Computed values

## F-terminated α-cristobalite SiO2(101) (4.9 F nm⁻²), etch step (*O)2SiF2 + CF3(g) → (*O)SiF2(CF3) + *O• (CF3• breaking the Si-O back bond, from the Si side; once the site has reacted with 1 HF), 1.63 nm² cell
r²SCAN+rVV10 results
slab HOMO energy vs. vacuum before the reaction step: -9.26 eV
pre-reaction lowest unoccupied energy level of the slab with respect to vacuum: -2.27 eV
change in the slab's outward dipole per simulation cell on going from the unreacted surface to the saddle point: -0.32 e Å